formula & case & theory & remark & SAM thickness (uncoated surface's top atom to molecules' top atom, H atoms excluded) [Å] \\
\hline
(111) face of bare copper & ordered monolayer of C6H6O (R-OH → RO* + ½ H2, R = phenyl), 4.55 molecules per nm², 2 per cell & rev-vdW-DF2 & this kind of calculation missed its lab check & 5.6 \\
hydroxylated α-Al2O3(0001), with 15.3 bridging OH per nm² & ordered monolayer of the aminosilane C8H21NSi (O-H* + R-SiMe2(NMe2) → O-SiMe2R* + HNMe2, R = butyl), 2.56 molecules per nm², 2 per cell & rev-vdW-DF2 & this kind of calculation missed its lab check & 6.4 \\